{"formula": "ScIrZnGa", "sg": "F-43m", "xc": "r2SCAN meta-GGA", "plasma frequency [eV]": 5.22, "rms Fermi velocity [×10⁵ m/s]": 7.30, "resistivity times mean free path [×10⁻¹⁶ Ω m²]": 13.5}
{"formula": "Ti₂VIr", "sg": "P4₂/mmc", "xc": "r2SCAN meta-GGA", "plasma frequency [eV]": 3.74, "rms Fermi velocity [×10⁵ m/s]": 3.24, "resistivity times mean free path [×10⁻¹⁶ Ω m²]": 12.0, "lowest plasma frequency [eV]": 3.20, "highest plasma frequency [eV]": 3.99, "resistivity times mean free path along best axis [×10⁻¹⁶ Ω m²]": 10.7}
{"formula": "AcRhSnO6", "sg": "P-31c", "xc": "r2SCAN meta-GGA", "plasma frequency [eV]": 0.38, "rms Fermi velocity [×10⁵ m/s]": 0.82, "resistivity times mean free path [×10⁻¹⁶ Ω m²]": 306, "lowest plasma frequency [eV]": 0.36, "highest plasma frequency [eV]": 0.39, "resistivity times mean free path along best axis [×10⁻¹⁶ Ω m²]": 295}
{"formula": "CrZr₂S₄", "sg": "C2/m", "xc": "r2SCAN meta-GGA", "plasma frequency [eV]": 2.48, "rms Fermi velocity [×10⁵ m/s]": 4.10, "resistivity times mean free path [×10⁻¹⁶ Ω m²]": 35.1, "lowest plasma frequency [eV]": 1.35, "highest plasma frequency [eV]": 3.07, "resistivity times mean free path along best axis [×10⁻¹⁶ Ω m²]": 25.2}
{"formula": "Cu₂GaTeSe₂", "sg": "Cc", "xc": "r2SCAN meta-GGA", "plasma frequency [eV]": 2.61, "rms Fermi velocity [×10⁵ m/s]": 3.65, "resistivity times mean free path [×10⁻¹⁶ Ω m²]": 28.6, "lowest plasma frequency [eV]": 2.32, "highest plasma frequency [eV]": 3.05, "resistivity times mean free path along best axis [×10⁻¹⁶ Ω m²]": 20.7}
{"formula": "Zr6NbAu5", "sg": "Cmmm", "xc": "r2SCAN meta-GGA", "plasma frequency [eV]": 3.56, "rms Fermi velocity [×10⁵ m/s]": 3.24, "resistivity times mean free path [×10⁻¹⁶ Ω m²]": 13.5, "lowest plasma frequency [eV]": 3.26, "highest plasma frequency [eV]": 4.05, "resistivity times mean free path along best axis [×10⁻¹⁶ Ω m²]": 10.7}
{"formula": "NpAm₄O₁₀", "sg": "I4/mmm", "xc": "r2SCAN meta-GGA", "plasma frequency [eV]": 1.57, "rms Fermi velocity [×10⁵ m/s]": 1.46, "resistivity times mean free path [×10⁻¹⁶ Ω m²]": 30.8, "lowest plasma frequency [eV]": 0.87, "highest plasma frequency [eV]": 1.83, "resistivity times mean free path along best axis [×10⁻¹⁶ Ω m²]": 23.5}
{"formula": "CaY₃Te₄", "sg": "Cmmm", "xc": "r2SCAN+rVV10", "plasma frequency [eV]": 4.44, "rms Fermi velocity [×10⁵ m/s]": 6.78, "resistivity times mean free path [×10⁻¹⁶ Ω m²]": 17.9, "lowest plasma frequency [eV]": 4.18, "highest plasma frequency [eV]": 4.78, "resistivity times mean free path along best axis [×10⁻¹⁶ Ω m²]": 15.7}